| formula | space group | system | method | remark | result |
|---|---|---|---|---|---|
| a-InZnO (In:Zn = 1:5) | - | Zn atom (bonded to 4 O at 1.94 to 2.02 Å) (the lower in coupling of 2 such), no defects, quench #4 | HSE06 on r²SCAN geometries | such values missed their lab check; a learned potential made the glass | ⁶⁷Zn quadrupolar coupling constant C_Q -13.5 MHz |
| otherwise H-terminated Si(001)-(2×1) with rebonded SB steps | - | reaction SiCl3* + H* → SiCl2* + HCl(g) (elimination from an adsorbed fragment; the group's Cl leaves with the other site's H, and its Si atom bonds to that site) at two neighbouring rebonded atoms at a step's foot (Si-SiCl3 and Si-H), slab model with a 4.73 nm² lateral cell | r²SCAN+rVV10 | not checked against measurements | reaction energy to the separated products 2.07 eV |
| C_i point defect near the interface of a-Al2O3 on a-InGaZn4O7 | - | interface 2, 2.0 Å inside the a-Al2O3, the +2 charge state binding to 1 Al and 2 O, the 0 state to 2 Al and 1 O | HSE06 | one site in one model; one charge is only metastable; includes a wider rearrangement of the stack; not converged with the cell's size; this method missed its lab check | defect level (+2/+1) above EV of a-InGaZn4O7 4.19 eV; energy from the +2/+1 transition level up to the amorphous InGaZn4O7 CBM -1.71 eV; defect level (+2/+1) above EV of a-Al2O3 4.18 eV; energy from the +2/+1 transition level up to the amorphous Al2O3 CBM 1.26 eV; defect level (+2/0) above EV of a-InGaZn4O7 3.40 eV; energy from the +2/0 transition level up to the amorphous InGaZn4O7 CBM -0.93 eV |
| a-InGaZnO4 (6.9 OH/nm²) | - | C atom (bonded to 3 H and N; C-N 1.48 Å; one of 2 alike) of intact adsorbed Hf(NEtMe)4, 0.43 nm⁻² coverage | PBEsol ΔSCF on r²SCAN+rVV10 geometries | its lab check passed, but had no case like this; one small patch, and a learned potential made the glass; the surface is metastable, as it has a lower form; at best metastable, as a reacted form is lower | binding energy Eb of the carbon 1s level with respect to the vacuum level of the surface without adsorbates (calibrated to one measured line) 290.38 eV |
| Ti2AlC | P63/mmc | Be_i diffusion | r2SCAN | - | magnetic moment of Be at the transition state 0 Bohr magnetons; defect relaxation volume in the saddle-point configuration 6.1 Å^3; nearest beryllium-aluminum distance at the transition state 2.17 Å; nearest beryllium-titanium distance at the transition state 2.54 Å |
| low quartz (SiO2) | - | B-for-Si substitution paired with a N-for-O substitution, lowest formation energy configuration for each q | DD-r²SCAN | the supercell may bias an open shell's anisotropy; not checked against measurements | algebraically smallest eigenvalue of Pij, the elastic dipole tensor, in the +1 charge state with EF at the valence-band edge (positive if the crystal expands) -21.6 eV; P2 (principal elastic dipole components ordered P1 ≤ P2 ≤ P3, positive = expansive), q = +1, EF = E_VBM -2.6 eV; largest principal value of the elastic dipole tensor in charge state +1 with the Fermi level at the VBM (positive for lattice expansion) 9.1 eV |
| the reaction Ru(CO)5* → Ru(CO)4* + CO* on Al-terminated RuAl(100) precovered with 3.1 CH3CH(CH2)CH3 per nm² | - | 1.61 nm² cell | harmonic transition-state theory on RPBE//rev-vdW-DF2 | may be too fast, as any rise to the separated fragments isn't counted; the reactant is unbound in this method, so this means little | decadic logarithm of the forward rate coefficient in s⁻¹ at 200 °C 4.5; decadic logarithm of the forward rate coefficient in s⁻¹ at 300 °C 6.1; decadic logarithm of the forward rate coefficient in s⁻¹ at 400 °C 7.2 |
| Ge(100)-(2×1), with one OH and one H on each dimer, and every OH on the same side of the row | - | etch step (*Ge)2(*GeH)Ge(OH) + H2O(g) → (*Ge)(*GeH)Ge(OH)2 + *GeH (H2O breaking the Ge-Ge back bond), at the Ge that starts bonded to O at 1.80, Ge at 2.44, Ge at 2.45 and Ge at 2.52 Å, whose 2.45 Å bond breaks, 1.28 nm² cell | r²SCAN+rVV10 | - | Ge-O distance at the transition state (a bond that the reaction forms) 1.90 Å; Ge-H distance at the transition state (a bond that the reaction forms) 1.77 Å; scissile O–H bond length in the transition structure 1.25 Å; scissile Ge–Ge bond length in the transition-state geometry 3.44 Å; lower bound on the imaginary frequency of the transition state 850 cm-1 |